Relaxed structures from a DFT study of C substituting for Si at the (111) twin boundary in MnP-type NiSi

They can include metastable forms and reference structures, such as a clean host or a free molecule. Learned potentials proposed many of the starting structures, and made any amorphous part.

A bicrystal and its third vector (CNi120Si119), relaxed in r2SCAN:
240
Lattice="10.3848 6.2326 -0.0061 -7.9396 6.2326 0.0056 -0.0162 0.002 25.3313" pbc="T T T"
Ni 0.086 1.311 -0.001
Ni 4.365 7.546 0
Ni 3.471 11.246 -0.001
Si -4.033 7.244 1.138
Si 2.065 7.244 1.13
Si 8.181 7.25 1.134
Ni 2.171 2.551 1.291
Si -0.044 3.243 1.301
Si -2.487 4.267 1.341
Si 3.617 4.261 1.329
Ni 0.337 8.786 1.298
Ni 6.449 8.79 1.297
Si -1.876 9.479 1.301
Si 4.231 9.478 1.298
Si 1.783 10.498 1.332
Ni -4.711 5.042 1.543
Ni 1.394 5.042 1.538
Ni 7.502 5.046 1.538
Si 5.766 6.586 1.649
Si -6.45 6.582 1.655
Si -0.345 6.581 1.653
Ni -2.564 6.247 2.497
Ni 3.543 6.249 2.477
Ni 9.651 6.249 2.486
Ni -1.706 2.531 2.77
Ni -3.536 8.759 2.763
Ni 2.565 8.76 2.753
Si 2.123 2.175 3.492
Si 0.295 8.411 3.502
Si 6.405 8.411 3.501
Ni 0.414 3.698 3.672
Ni -1.415 9.929 3.673
Ni 4.69 9.928 3.661
Si -4.302 5.475 3.805
Si 1.805 5.483 3.797
Si 7.913 5.487 3.8
Si -1.833 4.501 3.907
Si 4.274 4.503 3.876
Si 2.44 10.732 3.885
Ni -6.533 6.243 4.001
Ni -0.425 6.245 4.005
Ni 5.685 6.246 3.995
Si 3.959 7.768 4.237
Si -0.314 1.537 4.255
Si -2.146 7.769 4.254
Ni -4.402 7.477 4.983
Ni 1.704 7.48 4.988
Ni 7.814 7.49 4.996
Ni 2.555 3.738 5.224
Ni 0.721 9.977 5.245
Ni -3.552 3.74 5.253
Si 4.564 9.666 5.944
Si 0.296 3.449 5.961
Si -1.533 9.66 5.961
Ni 4.698 4.969 6.149
Ni -1.413 4.971 6.199
Ni 2.86 11.2 6.168
Si -6.13 6.734 6.309
Si -0.014 6.73 6.319
Si 6.089 6.735 6.308
Si -3.674 5.732 6.389
Si 2.44 5.725 6.385
Si 8.553 5.745 6.385
Ni 3.833 7.495 6.522
Ni -0.441 1.281 6.553
Ni -2.272 7.491 6.554
Si 3.967 2.799 6.722
Si -2.147 2.81 6.776
Si 2.122 9.023 6.753
Ni 1.707 2.493 7.453
Ni -0.134 8.711 7.484
Ni 5.968 8.725 7.459
Ni -5.404 4.983 7.705
Ni 0.727 4.986 7.734
Ni 6.824 4.987 7.7
Si 4.573 4.685 8.439
Si -1.503 4.715 8.527
Si 2.731 10.939 8.45
Ni -3.253 6.213 8.695
Ni 2.846 6.206 8.697
Ni 8.967 6.248 8.693
Si -0.022 1.816 8.84
Si 4.245 7.961 8.8
Si -5.492 6.985 8.883
Si 0.625 6.972 8.929
Si 6.723 6.989 8.893
Si -1.812 7.899 8.86
Ni 3.87 2.507 8.995
Ni 1.996 8.767 9.044
Ni -2.265 2.548 9.061
Si 2.15 4.017 9.196
Si -3.977 4.069 9.19
Si 0.298 10.306 9.188
Ni 5.957 3.681 9.923
Ni 4.126 9.937 9.924
Ni -0.113 3.798 10.074
Ni -7.231 6.247 10.205
Ni 4.972 6.211 10.2
Ni -0.975 6.143 10.388
Si -3.336 5.892 11.027
Si 2.696 5.878 11.015
Si 8.867 5.872 11.018
Ni -5.101 7.442 11.148
Ni 7.128 7.418 11.148
Ni 0.999 7.362 11.261
Si 4.91 8.202 11.345
Si 0.622 1.98 11.368
Si -1.827 2.993 11.402
Si 4.233 3.01 11.359
Ni -4.043 3.687 11.393
Ni 1.976 3.772 11.431
Si -1.223 8.203 11.357
Si 2.454 9.206 11.38
Ni 0.247 9.894 11.381
Si -5.77 5.227 11.545
Si 6.454 5.209 11.532
C 0.556 5.338 11.482
Ni 4.131 4.924 12.648
Ni -1.07 1.195 12.673
Ni -2.039 4.907 12.714
Ni 3.221 7.439 12.655
Ni -2.92 7.461 12.67
Ni 2.326 11.147 12.67
Si 0.364 5.267 13.368
Si -5.782 5.218 13.805
Si 6.441 5.211 13.791
Si -1.847 2.969 13.939
Ni 2.06 3.696 13.927
Si 0.625 1.981 13.968
Si 4.275 2.996 13.96
Ni -4.064 3.67 13.971
Si -1.207 8.214 13.963
Si 4.89 8.192 13.997
Si 2.459 9.216 13.952
Ni 0.243 9.914 13.952
Ni 1.018 7.416 14.115
Ni -5.106 7.426 14.191
Ni 7.107 7.414 14.185
Si -3.382 5.884 14.325
Si 2.721 5.868 14.298
Si 8.852 5.879 14.305
Ni -1.099 6.187 14.977
Ni -7.252 6.233 15.138
Ni 4.958 6.208 15.125
Ni -0.158 3.75 15.28
Ni 5.948 3.694 15.408
Ni 4.111 9.934 15.418
Si 2.101 4.045 16.124
Si 0.278 10.305 16.146
Si -4.004 4.065 16.166
Ni -2.291 2.546 16.286
Ni 3.823 2.528 16.313
Ni 1.973 8.766 16.289
Si 0.587 6.964 16.371
Si 6.702 6.989 16.443
Si -0.044 1.79 16.499
Si -5.516 6.986 16.454
Si -1.855 7.92 16.481
Si 4.226 7.957 16.535
Ni 2.817 6.216 16.632
Ni 8.942 6.244 16.635
Ni -3.283 6.221 16.652
Si -1.537 4.712 16.822
Si 4.543 4.69 16.889
Si 2.71 10.935 16.885
Ni -5.425 4.986 17.645
Ni 0.69 4.99 17.588
Ni 6.8 4.989 17.623
Ni -0.163 8.713 17.845
Ni 1.678 2.498 17.874
Ni 5.945 8.726 17.88
Si -2.173 2.813 18.569
Si 3.936 2.799 18.594
Si 2.095 9.025 18.576
Ni -0.468 1.281 18.797
Ni -2.297 7.497 18.793
Ni 3.804 7.496 18.81
Si 2.409 5.726 18.936
Si 8.525 5.748 18.939
Si -3.697 5.739 18.957
Si -6.159 6.739 19.033
Si -0.042 6.733 18.999
Si 6.059 6.733 19.025
Ni -1.438 4.974 19.133
Ni 4.668 4.968 19.168
Ni 2.834 11.201 19.167
Si 0.269 3.45 19.371
Si -1.562 9.661 19.371
Si 4.535 9.665 19.389
Ni -3.581 3.745 20.091
Ni 2.527 3.742 20.1
Ni 0.692 9.98 20.084
Ni 1.673 7.48 20.335
Ni 7.784 7.493 20.336
Ni -4.431 7.483 20.356
Si -0.345 1.541 21.08
Si -2.175 7.772 21.079
Si 3.928 7.77 21.094
Ni -6.563 6.247 21.34
Ni -0.453 6.248 21.321
Ni 5.653 6.248 21.335
Si -1.862 4.506 21.437
Si 2.409 10.736 21.446
Si 4.244 4.504 21.453
Si -4.332 5.481 21.537
Si 1.776 5.486 21.531
Si 7.883 5.49 21.521
Ni 0.385 3.701 21.661
Ni -1.444 9.932 21.659
Ni 4.661 9.932 21.67
Si 2.094 2.179 21.835
Si 0.266 8.413 21.824
Si 6.374 8.414 21.829
Ni -1.738 2.536 22.572
Ni -3.567 8.763 22.58
Ni 2.535 8.764 22.575
Ni -2.595 6.251 22.847
Ni 9.62 6.253 22.847
Ni 3.513 6.25 22.853
Si -6.481 6.587 23.687
Si -0.375 6.584 23.674
Si 5.734 6.589 23.683
Ni -4.743 5.046 23.799
Ni 1.365 5.045 23.792
Ni 7.471 5.05 23.783
Ni 2.139 2.556 24.036
Si -0.076 3.247 24.029
Si -2.52 4.27 24.002
Si 3.587 4.264 23.999
Ni 0.305 8.79 24.028
Ni 6.416 8.793 24.032
Si -1.907 9.484 24.03
Si 4.199 9.482 24.032
Si 1.751 10.501 23.997
Si -4.066 7.247 24.205
Si 2.034 7.248 24.197
Si 8.149 7.254 24.197
Ni -0.817 5.014 25.33
Ni 5.29 5.016 25.325
Ni -1.755 7.548 25.328
